According to optB88-vdW on rev-vdW-DF2 geometries, an ordered monolayer of the sulfonic acid C6H6O3S (R-SO3H → RSO3* + H*, R = phenyl, H* on a surface anion) on uncoated GaN(10-10) substrate (3.04 × 10¹⁴ molecules/cm², 1 per cell) (remark: not checked against measurements) has a ΔE_rxn per molecule (vs uncoated surface + gas, negative if favourable) of -4.27 eV.

According to r2SCAN ΔSCF on r2SCAN+rVV10 geometries, a C atom (in C6H18N3Zr; bonded to 3 H and N; C-N 1.47 Å) of the adsorbed product of the step Zr(NMe2)4 → Zr(NMe2)3* + NMe2* on bare Ge(100), with buckled dimers (p(2×2)) (coverage 0.78 per nm²) (remark: not checked against measurements; the product may have lower forms) has a shift in C 1s binding energy from C bonded to 3 H and N in gas-phase Zr(NMe2)4 (mean over 8 atoms) of 0.05 eV, an initial-state part of the C 1s shift (relative to C bonded to 3 H and N in gaseous Zr(NMe2)4, a mean over 8 such atoms) of 1.99 eV and a final-state (screening) part of the C 1s shift relative to C bonded to 3 H and N in gaseous Zr(NMe2)4, a mean over 8 such atoms of -1.94 eV.

According to r2SCAN+rVV10//rev-vdW-DF2, the reaction MoBr4* → MoBr3* + Br* on Si-terminated hexagonal MoSi2(10-11) (remark: the same calculation in rev-vdW-DF2 missed its lab check; the surface itself rearranges; it probably has a faster way to split) has an Ea from the adsorbed reactant of 0.15 eV and an apparent activation energy relative to the gas-phase reactant of -3.15 eV.

At the rev-vdW-DF2 level, Mo in place of one Al atom 4.2 Å below the Al/Ru-terminated RuAl(110) surface shows a perpendicular height of molybdenum measured from the outermost atoms of the clean surface of -4.21 Å, an off-center displacement of Mo of 0.01 Å, a distance from the molybdenum atom to its nearest ruthenium neighbor of 2.60 Å, a distance from the molybdenum atom to its nearest aluminum neighbor of 3.00 Å, a partial charge on Mo from Bader analysis of 0.78 e and a max. host atom displacement of 0.06 Å.

At the DFT-HSE06 level, Ge on Al's site next to Mg on Al's site in wurtzite AlN in P63mc (in its lowest form at each charge) (remark: the pair may not be bound; not checked against measurements) shows a charge-state transition level (2-/0) referenced to the VBM of 5.18 eV, a pressure coefficient of ε(0/-2) − EV of 29 meV/GPa and a pressure dependence of the (0/-2) level depth below EC, d(EC − ET)/dP of 14 meV/GPa.

At the DFT-HSE06 level, a vacancy of La in rhombohedral LaAlO3 in R-3c (net spin 2 μB at charge -1 and 1 μB at charge -2) shows a ΔQ in the one-dimensional configuration coordinate diagram (-1/-2) of 3.98 amu^½ Å and a max. atomic displacement, -1/-2 of 0.23 Å.

At the r2SCAN+rVV10 level, a bilayer of PtSSe (S-Pt-Se from the bottom) on PtS2 sliding from AbC AbC to AbC BcA stacking (sites lettered from the bottom, anions in capitals, strained to a common lattice) (remark: not checked against measurements) shows an AbC AbC-stacked interlayer binding energy of 21.19 meV/Å^2, a ΔE_slide out of AbC AbC stacking of 41.92 meV per unit cell, an area-normalized sliding barrier from AbC AbC stacking of 3.810 meV/Å^2, an interlayer slip barrier from AbC BcA stacking of 11.16 meV per unit cell and a peak shear stress τ_max, sliding from the AbC AbC stacking of 913 MPa.

At the r2SCAN on r2SCAN+rVV10 geometries level, a Si atom (bonded to 4 O) of intact adsorbed Si(OEt)4 on Mo(110), with half a layer of O in threefold hollows (2×1) (coverage 0.89 per nm²) (remark: at best metastable, as a reacted form is lower) shows a net Bader charge of the silicon atom in the ground state of 3.19 e, a Bader charge of Si with the core hole (hole charge included) of 3.37 e and an increase in the adsorbate's Bader electron population with the core hole (an overestimate of the charge transfer) of 0.32.

According to rev-vdW-DF2//r2SCAN+rVV10, the reaction Si-H* + Si2Cl6 → Si-Si(SiCl3)Cl2* + HCl (ligand exchange on a hydrogen-ended surface; SiCl3 = trichlorosilyl) on H-passivated Si(110) with a single H on every outermost Si atom (simulation cell of area 1.25 nm²) (remark: not checked against measurements) has a ΔE‡ relative to the adsorbed reactants of 2.32 eV, a barrier height measured from the separated reactants of 1.90 eV, a back-reaction barrier from the surface-bound products of 1.53 eV and an overall energy barrier including desorption (largest rise from any state to a subsequent one) of 2.32 eV.

According to DFT-r2SCAN, S on As's site next to interstitial H in CuAu-I ordered InGaAs2 in P-4m2 (In and Ga in alternate (001) planes (the real alloy is mostly random), charge 0, Cs symmetry, local vibrational mode: the 4th highest of 5) has a Δω_harm (³²S → ³⁴S, defect S atom) of -6.2 1/cm.

According to r2SCAN on r2SCAN+rVV10 geometries, one He atom in Si30B8O72 model of borosilicate glass with four B for every 15 Si (at one cell's bottleneck, in a ring of 8 Si, 2 B and 10 O atoms, centred 2.48 Å from the nearest atom of the undisturbed glass, closest contact He to O 2.55 Å) (remark: not checked against measurements; the glass is a bond-switching model) has an energy barrier for permeation from the gas phase to the highest saddle point on the most favourable path through the glass of 0.11 eV and a migration energy Em (deepest site to the peak of the lowest-barrier path across the glass) of 0.12 eV.

According to r2SCAN ΔSCF on r2SCAN+rVV10 geometries, an O atom (in a molecule with no bond to the surface; bonded to H and C; donating an H bond to O) of intact adsorbed EtCOOH on (0001)-oriented α-Al2O3 with its surface hydroxylated to 15.3 bridging OH per nm² (surface concentration Γ = 0.73 nm⁻²) has a binding energy Eb of the oxygen 1s level with respect to the vacuum level of the surface without adsorbates (calibrated to one measured line) of 537.51 eV, an O 1s BE shift from the substrate signal of 3.27 eV, an O 1s CLS in the initial-state approximation, relative to the substrate peak of 2.49 eV and a final-state (screening) contribution to the O 1s binding energy shift from the substrate line of 0.78 eV.

According to ωB97M-V/SMD//B3LYP-D4, the first transition state in the aqueous oxidation of the Si-H bond of SiH(GeH3)(OH)-H (a cluster model of SiGe) by HO2⁻ (3 further explicit waters, etchant at 1 mol/L, multistep oxidation; at this point: Si-O forms) has a Wiberg index of the scissile Si–H bond to the leaving group of 0.86, a central Si atomic charge (IAO) of 0.90 e, an IAO charge q(H) of the leaving atom of -0.22 e and a Wiberg index for the partially formed Si-O bond of 0.15.

According to TASK, an N vacancy near the interface of SiO2 on Si3N4 (model 2) (layer: amorphous Si3N4, distance from interface 2: 2.2 Å, bonded atoms: 3 Si) (remark: one site in one model; a metastable level in HSE06; the same calculation in HSE06 missed its lab check) has a Fermi level above the amorphous Si3N4 VBM at which charge states +1 and 0 have equal formation energy of 2.66 eV and a Fermi level above the amorphous Si3N4 VBM at which charge states 0 and -1 have equal formation energy of 2.28 eV.

At the optB88-vdW//rev-vdW-DF2 level, the splitting of surface-bound N2H4 into surface-bound NH2NH and H on the rhodium (111) surface already carrying 1.9 ethylcyclopentadienyl ligands per square nanometer (A = 1.57 nm²) (remark: not checked against measurements) shows a ΔE of reaction with adsorbates at infinite separation of -0.18 eV.

At the r2SCAN ΔSCF level, a Ga atom (neighbours O at 1.88, 1.91, 1.95, 1.96 and 1.98 Å; nearest metal Ga at 2.71 Å) in a-GaZnO (Ga:Zn = 5:1) (quenched structure 3, no defects) (remark: not checked against measurements; a learned potential made the glass) shows a Ga 2p core-level shift (CLS) from the mean Ga binding energy in the pristine film of -0.19 eV.